DFT results

With r²SCAN-D4//ωB97X-D3(BJ), we obtain for the gas-phase dissociation TiCp(NMe2)3 → Ti(NMe2)3 + Cp (remark: not checked against measurements) a bond dissociation energy at 0 K of 3.36 eV.
Calculations on the reaction InOI(g) → InO(g) + I(g) with r²SCAN-D4//ωB97X-D3(BJ) (remark: not checked against measurements) yield a bond dissociation energy at 0 K of 2.31 eV.
With PBE0-D3(BJ)//ωB97X-D3(BJ), we obtain for the reaction CFBrI₂(g) → CFI₂(g) + Br(g) (remark: not checked against measurements) a bond dissociation energy at 0 K of 2.37 eV.
Calculations on the gas-phase dissociation AsH2(OSiMe3) → AsH2 + OSiMe3 with B2GP-PLYP-D3(BJ)//ωB97X-D3(BJ) (remark: not checked against measurements) yield a bond dissociation energy at 0 K of 3.50 eV.
With B2GP-PLYP-D3(BJ)//ωB97X-D3(BJ), we obtain for the gas-phase dissociation AuMe(PF3) → AuMe + PF3 (remark: not checked against measurements) a bond dissociation energy at 0 K of 1.50 eV.
With r²SCAN-D4//ωB97X-D3(BJ), we obtain for the gas-phase dissociation EtCHO → CH2CH2CHO + H (parent molecule: propanal) (remark: not checked against measurements) a bond dissociation energy at 0 K of 4.08 eV.
Calculations on the gas-phase dissociation CuCl(OH2) → CuCl + H2O with ωB97M-V//ωB97X-D3(BJ) (remark: not checked against measurements) yield a bond dissociation energy at 0 K of 1.15 eV.
With B2GP-PLYP-D3(BJ)//ωB97X-D3(BJ), we obtain for the gas-phase dissociation TeCl(NMe2) → Te(NMe2) + Cl (remark: not checked against measurements) a bond dissociation energy at 0 K of 2.67 eV.
Calculations on ScS → Sc + S (gas phase) with PBE0-D3(BJ)//ωB97X-D3(BJ) (remark: not checked against measurements) yield a bond dissociation energy at 0 K of 4.99 eV.
Calculations on the reaction AgF₂(g) → AgF(g) + F(g) with CCSD(T)//ωB97X-D3(BJ) (remark: not checked against measurements) yield a bond dissociation energy at 0 K of 1.92 eV.
With r²SCAN-D4//ωB97X-D3(BJ), we obtain for the gas-phase dissociation TiCl3(NEt2) → TiCl3 + NEt2 (remark: not checked against measurements) a bond dissociation energy at 0 K of 3.18 eV.
Calculations on the gas-phase dissociation CoCl(OH) → CoCl + OH with PBE0-D3(BJ)//ωB97X-D3(BJ) (remark: not checked against measurements) yield a bond dissociation energy at 0 K of 4.06 eV.
Calculations on the gas-phase dissociation Mo(NtBu)Br → Mo(NtBu) + Br with B2GP-PLYP-D3(BJ)//ωB97X-D3(BJ) (remark: not checked against measurements; a ground state's spin is unsure; spin-contaminated) yield a bond dissociation energy at 0 K of 4.48 eV.
Calculations on the gas-phase dissociation GeMe3(Me-amd) → GeMe3 + Me-amd (Me-amd: N,N'-dimethylacetamidinato) with r²SCAN-D4//ωB97X-D3(BJ) (remark: not checked against measurements) yield a bond dissociation energy at 0 K of 3.09 eV.
Calculations on the gas-phase dissociation MoO(OMe) → MoO + OCH3 with ωB97M-V//ωB97X-D3(BJ) (remark: not checked against measurements) yield a bond dissociation energy at 0 K of 4.45 eV.
Calculations on the gas-phase dissociation GeH(OMe) → GeH + OCH3 with ωB97M-V//ωB97X-D3(BJ) (remark: not checked against measurements) yield a bond dissociation energy at 0 K of 3.72 eV.